Calculated properties

formula & space group & system & functional & remark & result \\
\hline
NiCr2Te4 & Fd-3m & (211) surface & DFT (r2SCAN) & - & surface energy per unit area 0.53 J/m2 \\
hexagonal YGaO$_3$ & P6$_3$cm, #185 & - & DFT (r2SCAN) & - & largest principal value of the r2SCAN BTE lattice thermal conductivity tensor at room temperature 14.89 W/(m K); r2SCAN gain in phonon thermal conductivity at room temperature with all elements monoisotopic 0.2 % \\
tetragonal Ba$_5$Bi$_3$O & I4/mcm, #140 & - & hybrid DFT (HSE06) & the magnetic order is undecided & maximum local moment m$_{max}$ 0.21 Bohr magnetons; μ_0M_s 0.00 T \\
cubic CaHfF$_6$ & Fm$\bar{3}$m, #225 & - & PBEsol, with the gap widened to HSE06's & - & electronic part of the relative permittivity after widening the bandgap to that of HSE06 1.8; static dielectric constant ε$_0$ with a scissor correction to the HSE06 gap 5.4 \\
tetragonal NbAu$_3$ & P4/mmm, #123 & - & r²SCAN+rVV10 & - & current spin polarization P (majority minus minority) 0.00 %; v$_F$ (rms) 7.26 10⁵ m/s; smallest principal value of the plasma frequency tensor 4.61 eV; resistivity–mean free path product 9.3 10⁻¹⁶ Ω m²; resistivity–mean free path product along the most favorable axis 7.6 10⁻¹⁶ Ω m²; resistivity–mean free path product along the least favorable axis 16.6 10⁻¹⁶ Ω m² \\
rhombohedral Rb$_4$CdBr$_6$ & R$\bar{3}$c, #167 & (02$\bar{2}$1) slab & DFT (r2SCAN) & - & surface energy per unit area 0.19 J/m2 \\
orthorhombic Sc$_2$SbS & Pnma, #62 & (101) slab & DFT (r2SCAN) & - & surface energy per unit area 0.95 J/m2 \\
orthorhombic Mg$_2$AsN$_3$ & Cmc2$_1$, #36 & - & r²SCAN+rVV10 & - & formation energy per atom -0.71 eV per atom \\